crystal  symmetry  system  method  result
MnCo5Ga4 intermetallic  P4/mmm  -  GGA-PBEsol  lattice constant a 2.844 Å; lattice constant c 14.11 Å; density 9.151 g/cm³; mean distance to the nearest neighbour 2.448 Å
Zr4Ni5Ag3Sn4 intermetallic  P-43m  -  MS2  computed band gap 0.00 eV
TaHfW4 intermetallic  C2/m  lattice fixed to that of TaNbW4  r²SCAN  density of states within about 0.2 eV of the Fermi level 0.590 states/eV per atom
Sn3Br2I4  P-3m1  -  r2SCAN+rVV10  computed smallest direct gap 1.901 eV